{"compound": "Mg3CuCl8", "system": "2D slab, in-plane εxx = εyy = +0.8%", "method": "PBE", "mean nearest-neighbour distance [angstrom]": 2.466, "thickness between the outermost atoms [angstrom]": 2.780, "minimum first-shell distance around Mg [angstrom]": 2.493, "d_max from Mg to its first coordination shell [angstrom]": 2.561}
{"compound": "ordered Sc0.5In0.5N", "space_group": "Pmm2", "system": "-0.75% equibiaxial strain in (001)", "method": "SCAN", "remark": "doubtful", "mh* (harmonic average over directions) [mₑ]": 0.743}
{"compound": "WTeO6", "space_group": "P4mm", "method": "PBE", "remark": "without LO-TO splitting", "highest Γ-point phonon frequency [1/cm]": 911}
{"compound": "Mn2SnTiO6", "space_group": "R3", "method": "SevenNet-l3i5 (machine-learned potential)", "remark": "without LO-TO splitting", "highest Γ-point phonon frequency [1/cm]": 619}